DD-PBE0 on HSE06 geometries predicts that Hf on Al's site next to Y on Al's site in α-Al2O3 (space group R-3c) (charge 0, spin 1/2, about C3 symmetry, nucleus: O with 3 Al at 1.84 to 1.98 Å and 1 Hf at 2.04 Å, 2.04 Å from the atom with the most spin, mean of 3 alike) has a Fermi contact hyperfine coupling a<sub>iso</sub> of ¹⁷O of 0.67 MHz, an A<sub>dip</sub>(¹⁷O) (A∥ = A<sub>iso</sub> + 2A_dip) of -2.59 MHz and a Voronoi atomic spin population ρ of 0.031 electrons.